Simulation summary

Q: What does MACE-MPA-0+D3(BJ) (machine-learned potential) give for SnTiCaSrO₆ (space group Pmmm) (remark: doubtful: the cell and its end members may not have kept one structure)?
A: The energy of mixing from Sr2TiSnO6 and Ca2TiSnO6 in the P4/mmm structure is -1.123 meV/atom.